crystal; space group; functional; remark; highest optical phonon frequency at Γ [1/cm]
B₂Ga₂Al₃Sb₇; R3m; PET-OMat-S (machine-learned potential); without LO-TO splitting; 525
Zr4PdLi; P4/mmm; PET-OMat-S (machine-learned potential); without LO-TO splitting; 351